Calculated properties

K3TaNb2O9 [Cmmm], -0.8% biaxial strain in the (001) plane; MACE-MPA-0 (machine-learned potential); mean atomic volume: 13.1 A^3/atom
rhombohedral KSnS2 [R-3m], +2% uniaxial strain along [0001]; DFT (PBEsol); near-Fermi-level density of states (DOS, window half-width ≈ 0.2 eV): 0.719 states/eV per atom; Fermi-surface average of vF: 2.567 10⁵ m/s; ΔE vs. the undeformed cell: 1.576 meV atom⁻¹; uniaxial stress (tension positive): 1.072 GPa
orthorhombic Sc2In3AlN6 [Pmm2]; DFT (PBEsol); average electron effective mass: 0.14 m_0
tetragonal Sr2ZrTiO6 [I4/m]; DFT (PBEsol); computed VBM–CBM gap: 2.71 eV